Simulation summary

hydroxylated (-111) face of monoclinic-phase HfO2 bearing 2.3 terminal and 2.3 bridging OH groups per square nanometer, Cl atom (bonded to P) of intact adsorbed PCl3, surface coverage 0.76 nm⁻²
functional: HSE06 ΔSCF on r2SCAN+rVV10 geometries
remark: not checked against measurements; at best metastable, as a reacted form is lower
Cl 2p3/2 binding energy minus that of Cl bonded to P in gaseous PCl3: -1.10 eV

hydroxylated monoclinic ZrO2(-111) surface (4.5 bridging OH/nm²), Cl atom (bonded to Cl, and to O and Zr of the surface) of intact adsorbed Cl2, surface coverage 0.75 nm⁻²
functional: PBEsol ΔSCF on r2SCAN+rVV10 geometries
remark: not checked against measurements; at best metastable, as a reacted form is lower; a bond of the surface opens; less sure, as electrons probably drifted into a level that the hole pulls down
ΔBE(Cl 2p3/2) vs. Cl bonded to Cl in Cl2(g): -2.83 eV

hydroxylated (0001) surface of hexagonal La2O3 with 10.0 OH groups per nm², Cl atom (bonded to La of the surface; accepting 4 H bonds from O) of reacted SiCl4 (split into Cl3Si (on O) and Cl (on La)), surface coverage 0.83 nm⁻²
functional: r2SCAN ΔSCF on r2SCAN+rVV10 geometries
remark: not checked against measurements; one of several forms of this termination; the surface is metastable, as it has a lower form; other products may be lower; a little less sure, as it converged slowly
Cl 2p3/2 binding energy minus that of Cl bonded to Si in gaseous SiCl4: -5.66 eV
screening contribution to the Cl 2p3/2 binding energy shift with respect to Cl bound to Si in gaseous SiCl4: -1.50 eV

CoSi2(111) without adsorbates, its outer trilayer consisting of one Co plane between two Si planes, Cl atom (in Cl5W; bonded to W, and to Si of the surface; one of 2 alike) of reacted WCl6 (split into Cl5W (on Co and Si) and Cl (on Si)), surface coverage 0.91 nm⁻²
functional: PBEsol ΔSCF on r2SCAN+rVV10 geometries
remark: not checked against measurements; other products may be lower
ΔBE(Cl 2p3/2) vs. Cl bonded to W in WCl6(g) (adsorbate-free surface work function Φ added): -1.47 eV

clean C54-TiSi2(001) slab, Cl atom (in Cl3Mo; bonded to Mo, and to Ti of the surface; one of 2 alike) of reacted MoCl5 (split into Cl3Mo (on Si and Ti) and 2 × Cl (on Ti)), surface coverage 0.64 nm⁻²
functional: RPBE ΔSCF on r2SCAN+rVV10 geometries
remark: not checked against measurements; the thin slab distorts; the surface is metastable, as it has a lower form; may be in another magnetic state; other products may be lower
ΔBE(Cl 2p3/2) vs. Cl bonded to H in HCl(g) (adsorbate-free surface work function Φ added): -5.00 eV

pristine Pd(111), Cl atom (bonded to 3 Pd of the surface) of the adsorbed product of the step MoCl5 → MoCl4* + Cl*, surface coverage 0.95 nm⁻²
functional: RPBE ΔSCF on r2SCAN+rVV10 geometries
remark: not checked against measurements; may be in another magnetic state; the product may have lower forms
ΔBE(Cl 2p3/2) vs. Cl bonded to H in HCl(g) (adsorbate-free surface work function Φ added): -4.27 eV

fluorinated wurtzite ZnO(10-10) with 11.9 F per nm², Cl atom (in Cl3Ti; bonded to Ti; one of 2 alike) of reacted TiCl4 (split into Cl3Ti (on F, O and Zn) and Cl (on Zn)), surface coverage 0.75 nm⁻²
functional: r2SCAN ΔSCF on r2SCAN+rVV10 geometries
remark: not checked against measurements; the surface is metastable, as it has a lower form; other products may be lower
Cl 2p3/2 binding energy minus that of Cl bonded to Ti in gaseous TiCl4: -0.61 eV
initial-state component of the Cl 2p3/2 binding energy shift with respect to Cl bound to Ti in gaseous TiCl4: 0.56 eV
screening contribution to the Cl 2p3/2 binding energy shift with respect to Cl bound to Ti in gaseous TiCl4: -1.17 eV

bare Ta(110), Cl atom (bonded to 4 Ta of the surface; one of 2 alike) of the adsorbed product of the step TiCl3* → TiCl2* + Cl* (earlier: TiCl4 dissociates at its bond to Cl), coverage 0.81 per nm²
functional: RPBE ΔSCF on r2SCAN+rVV10 geometries
remark: not checked against measurements; may be in another magnetic state; the product may have lower forms
ΔBE(Cl 2p3/2) vs. Cl bonded to Ti in TiCl4(g) (adsorbate-free surface work function Φ added): -1.35 eV

α-quartz SiO2(10-10) with 7.6 vicinal OH/nm², Cl atom (bonded to Al; accepting an H bond from O) of intact adsorbed AlMe2Cl, surface coverage 0.76 nm⁻²
functional: HSE06 ΔSCF on r2SCAN+rVV10 geometries
remark: not checked against measurements
gas-phase-referenced Cl 2p3/2 CLS (Me2AlCl, Cl bonded to Al): -0.96 eV

clean (110) surface of GaAs, Cl atom (bonded to B; Cl-B 1.90 Å; one of 2 alike) of intact adsorbed BCl3, surface coverage 0.74 nm⁻²
functional: HSE06 ΔSCF on r2SCAN+rVV10 geometries
remark: not checked against measurements
Cl 2p3/2 binding energy minus that of Cl bonded to B in gaseous BCl3: -2.66 eV

F-terminated Si(100)-(2×1) (one F per dimer atom), Cl atom (bonded to Zr; one of 4 alike) of intact adsorbed ZrCl4, surface coverage 0.85 nm⁻²
functional: HSE06 ΔSCF on r2SCAN+rVV10 geometries
remark: not checked against measurements; at best metastable, as a reacted form is lower
Cl 2p3/2 binding energy minus that of Cl bonded to Zr in gaseous ZrCl4: -1.13 eV

hydroxylated α-Al2O3(0001) slab carrying 15.3 bridging OH groups per square nanometer of surface, Cl atom (in ClHSi; bonded to Si; accepting an H bond from O) of the adsorbed product of the step O-H* + O-SiHCl2* → (O)2SiHCl* + HCl (earlier: SiHCl3 binds at O-H and loses Cl as HCl), surface coverage 0.73 nm⁻²
functional: HSE06 ΔSCF on r2SCAN+rVV10 geometries
remark: not checked against measurements; the product may have lower forms
Cl 2p3/2 binding energy minus that of Cl bonded to Si in gaseous SiHCl3: -3.57 eV